First-principles data

[r2SCAN+rVV10] Ga3≡N• dangling bond near the SiO2/polar GaN interfaces, 0.8 Å into the GaN from interface 2, the N face, (000-1), of GaN against SiO2, total charge 0, reaction: N• + H2 → N-H + H (remark: one path at one site in one model; not checked against measurements): relative energy of the initial state (zero: separated neutral dangling bond and H2 gas molecule) = -0.12 eV, E_FS − E(DB⁰) − E(H2, gas) = -0.46 eV, energy of the separated products relative to the separated reactants = -0.31 eV
[PBE0-D3(BJ)//ωB97X-D3(BJ)] gas-phase dissociative ionization e⁻ + AlMe(CF3) → Al(CF3) + CH3⁺ + 2 e⁻ (remark: not checked against measurements): 0 K thermochemical threshold energy = 11.95 eV
[rev-vdW-DF2//r2SCAN+rVV10] Hf(NMe2)4 adsorbed on GaN(0001), with OH on three in four of the top Ga atoms and H2O on the rest, coverage 0.95 per nm², reacted: split into HfC6H19N3 (with H from the surface, on O) and C2H7N (with H from the surface, unbound), 1 Hf-N bond opened (remark: not checked against measurements; the slab has an unscreened polarization field; the surface is metastable, as it has a lower form; other products may be lower): reactive adsorption energy E_ads vs. gas-phase adsorbate (more negative = stronger binding) = -2.88 eV
[HSE06-D3(BJ)//r2SCAN+rVV10] amorphous Al2O3 with 7.2 OH per nm², reaction CoCp(CO)2 → Co(C5H5)(CO)* + CO (CoCp(CO)2 = dicarbonyl(cyclopentadienyl)cobalt), 1.11 nm² cell (remark: not checked against measurements; one patch of a glass that a learned potential made; the slab has a lower form): energy change of reaction from isolated reactants to adsorbed products = 0.33 eV, overall energy change of reaction from isolated reactants to isolated products = 0.56 eV, by-product desorption energy = 0.22 eV